According to DFT-LDA, PdNiO2 in R-3m ((0001)-plane biaxial strain: +0.5%) has a theoretical energy band gap of 0.00 eV.
According to HSE06 hybrid DFT, BaNiIn in P63/mmc has a theoretical energy band gap of 0.00 eV.
According to HSE06 hybrid DFT, AgRhS2 in R3m has a theoretical energy band gap of 1.61 eV.
According to DFT (PBEsol), Ga2B2AsP3 in Pm (cell parameters taken from Al2B2AsP3) (remark: doubtful: the gap is so narrow that the bands may be crossed or inverted) has a theoretical energy band gap of 0.07 eV.